## As1 Pd1 Rh1 (P-62m)
PBEsol results
formation enthalpy: -0.48 eV/atom

## IrSF (P3m1), sheet, 1 layer
r2SCAN+D3(BJ) results
formation enthalpy: -0.92 eV/atom

## HfPt7 (I4/mmm)
r2SCAN+SOC results
remark: doubtful: it includes the strain energy of another functional's geometry
formation enthalpy: -0.57 eV/atom

## Au1 Ga1 Pd2 Sc4 (R-3m)
r2SCAN results
formation enthalpy: -0.86 eV/atom

## In3 Sc1 Se6 Y2 (C2/m)
MS1 results
remark: doubtful: it includes the strain energy of another functional's geometry
formation enthalpy: -1.30 eV/atom

## Ge1 Mo1 Si1 (P4/mmm)
TM results
remark: doubtful: it includes the strain energy of another functional's geometry
formation enthalpy: -0.49 eV/atom

## CaMgSe2 (Amm2)
PET-MAD-S 1.6 (machine-learned potential) results
formation enthalpy: -1.78 eV/atom

## As1 B5 Bi2 P2 (P1)
rSCAN results
remark: doubtful: it includes the strain energy of another functional's geometry
formation enthalpy: 0.19 eV/atom

## Bi1 La1 O4 (C2/c)
PBEsol results
formation enthalpy: -2.08 eV/atom

## F12 Mo2 Nb1 V1 (I4/mmm)
MS1 results
remark: not the ground state; doubtful: it includes the strain energy of another functional's geometry
formation enthalpy: -2.59 eV/atom

## F2 Ru1 Y2 (I4/mmm)
PET-MAD-S 1.6 (machine-learned potential) results
formation enthalpy: -2.51 eV/atom

## Lu1 O4 S3 Y3 (Amm2)
MACE-MPA-0 (machine-learned potential) results
formation enthalpy: -2.96 eV/atom

## Au2 S4 Sn1 Sr1 (I222)
AM05 results
formation enthalpy: -0.65 eV/atom

## Ge3 Mg2 Pb1 Se8 Sn2 (C2/m)
PET-OMat-S (machine-learned potential) results
formation enthalpy: -0.53 eV/atom

## MgAu3Zn4 (C2/m)
HSE06 results
remark: doubtful: it includes the strain energy of another functional's geometry
formation enthalpy: -0.28 eV/atom

## Se5 Sn6 (C2/m)
PBEsol results
formation enthalpy: -0.32 eV/atom